Calculated properties

a-GaZnO (Ga:Zn = 1:5), Zn atom (bonded to 4 O at 1.85 to 2.37 Å), quenched sample no. 6, free of defects by DFT-r2SCAN (remark: such values missed their lab check; a learned potential made the glass) => quadrupole coupling C_Q of ⁶⁷Zn -40.1 MHz, field-gradient asymmetry η 0.84
a-GaZnO (Ga:Zn = 1:1), Zn atom (bonded to 4 O; 3.79 Å from the defect) at interstitial H (charge +1; as a hydroxyl; nearest metals Ga at 2.4 Å, Zn at 2.4 Å, Ga at 2.7 Å, Ga at 2.7 Å and Zn at 2.9 Å) by LAK on r²SCAN geometries (remark: such values missed their lab check; a learned potential made the glass; includes a lasting rearrangement of the glass) => quadrupole coupling C_Q of ⁶⁷Zn 21.9 MHz
a-InZnO (In:Zn = 1:5), Zn atom (bonded to 5 O; 3.66 Å from the defect) at an O vacancy (charge 0; the missing O was bonded to 1 In and 3 Zn; nearest metals In at 2.1 Å, Zn at 2.2 Å, Zn at 2.5 Å, Zn at 2.7 Å and Zn at 3.1 Å) by LAK on r²SCAN geometries (remark: such values missed their lab check; a learned potential made the glass; it may ionize in a larger cell) => quadrupole coupling C_Q of ⁶⁷Zn -21.3 MHz
amorphous 1:1:2 indium-gallium-zinc oxide, Zn atom (bonded to 4 O; 3.30 Å from the defect) at an O vacancy (charge 0; the missing O was bonded to 1 Ga and 2 Zn; nearest metals Zn at 1.6 Å, Ga at 1.6 Å, Zn at 2.1 Å, Zn at 3.3 Å and Ga at 3.3 Å) by LAK on r²SCAN geometries (remark: such values missed their lab check; a learned potential made the glass; includes a lasting rearrangement of the glass) => quadrupole coupling C_Q of ⁶⁷Zn 21.5 MHz
a-GaZnO (Ga:Zn = 1:2), Zn atom (bonded to 4 O at 1.92 to 2.05 Å) (the higher in coupling of 2 such), quenched sample no. 5, free of defects by DFT-r2SCAN (remark: such values missed their lab check; a learned potential made the glass) => quadrupole coupling C_Q of ⁶⁷Zn 18.6 MHz, field-gradient asymmetry η 0.12
a-InZnO (In:Zn = 1:2), Zn atom (bonded to 4 O at 1.94 to 2.02 Å), quenched sample no. 6, free of defects by DFT-r2SCAN (remark: such values missed their lab check; a learned potential made the glass; the sign means little, as η is near 1) => quadrupole coupling C_Q of ⁶⁷Zn 21.3 MHz, field-gradient asymmetry η 0.97
a-GaZnO (Ga:Zn = 2:1), Zn atom (bonded to 4 O; 3.43 Å from the defect) at interstitial H (charge -1; as a hydroxyl; nearest metals Ga at 2.4 Å, Zn at 2.5 Å, Ga at 2.7 Å, Zn at 2.8 Å and Ga at 2.9 Å) by LAK on r²SCAN geometries (remark: such values missed their lab check; a learned potential made the glass; metals trap two of the electrons; includes a lasting rearrangement of the glass) => quadrupole coupling C_Q of ⁶⁷Zn -18.2 MHz
amorphous In-Zn oxide (In:Zn = 2:1), Zn atom (bonded to 4 O at 1.91 to 1.96 Å), defect-free, quenched sample 5 by DFT-r2SCAN (remark: such values missed their lab check; a learned potential made the glass) => quadrupole coupling C_Q of ⁶⁷Zn 15.1 MHz, field-gradient asymmetry η 0.86
a-InZnO (In:Zn = 1:1), Zn atom (bonded to 4 O; 3.90 Å from the defect) at an O vacancy holding two H (charge 0; as two H on metals; the missing O was bonded to 3 In; nearest metals In at 1.9 Å, In at 2.3 Å, In at 2.4 Å, Zn at 3.2 Å and Zn at 3.3 Å) by LAK on r²SCAN geometries (remark: such values missed their lab check; a learned potential made the glass; includes a lasting rearrangement of the glass) => quadrupole coupling C_Q of ⁶⁷Zn 36.1 MHz
amorphous In-Zn oxide (In:Zn = 1:3), Zn atom (bonded to 4 O at 1.87 to 2.07 Å), defect-free, quenched sample 7 by DFT-r2SCAN (remark: such values missed their lab check; a learned potential made the glass) => quadrupole coupling C_Q of ⁶⁷Zn -21.9 MHz, field-gradient asymmetry η 0.69
amorphous 5:1:6 indium-gallium-zinc oxide, Zn atom (bonded to 4 O; 3.27 Å from the defect) at an O vacancy holding one H (charge +1; as H on metal; the missing O was bonded to 1 In and 2 Zn; nearest metals Zn at 1.9 Å, Zn at 2.0 Å, In at 2.3 Å, Zn at 2.8 Å and Zn at 3.1 Å) by DFT-r2SCAN (remark: such values missed their lab check; a learned potential made the glass; includes a lasting rearrangement of the glass) => quadrupole coupling C_Q of ⁶⁷Zn 26.1 MHz, field-gradient asymmetry η 0.56
amorphous 2:1:2 indium-gallium-zinc oxide, Zn atom (bonded to 4 O; 2.39 Å from the defect) at an O vacancy holding two H (charge +2; as one H on metal and a hydroxyl; the missing O was bonded to 1 In, 1 Ga and 1 Zn; nearest metals Ga at 1.7 Å, In at 2.3 Å, Zn at 2.4 Å, In at 3.3 Å and Zn at 3.4 Å) by DFT-r2SCAN (remark: such values missed their lab check; a learned potential made the glass; the sign means little, as η is near 1) => quadrupole coupling C_Q of ⁶⁷Zn 23.5 MHz, field-gradient asymmetry η 0.95
amorphous 1:3:6 indium-gallium-zinc oxide, Zn atom (bonded to 4 O; 2.61 Å from the defect) at interstitial H (charge +1; as a hydroxyl; nearest metals Zn at 2.4 Å, Zn at 2.4 Å, Zn at 2.5 Å, Ga at 2.6 Å and Zn at 2.6 Å) by HSE06 on r²SCAN geometries (remark: such values missed their lab check; a learned potential made the glass; the sign means little, as η is near 1) => quadrupole coupling C_Q of ⁶⁷Zn 22.5 MHz
amorphous 2:1:3 indium-gallium-zinc oxide, Zn atom (bonded to 4 O; 3.91 Å from the defect) at an O vacancy with one H 2.6 Å away (charge -1; as H on metal; the missing O was bonded to 3 In and 1 Zn; the metals nearest to the vacant site are In at 1.8 Å, Zn at 2.3 Å, In at 2.3 Å, In at 2.6 Å and Zn at 2.8 Å) by HSE06 on r²SCAN geometries (remark: such values missed their lab check; a learned potential made the glass; it may ionize in a larger cell; metals trap two of the electrons, and in HSE06 such forms are almost never as stable as charge +1) => quadrupole coupling C_Q of ⁶⁷Zn -16.5 MHz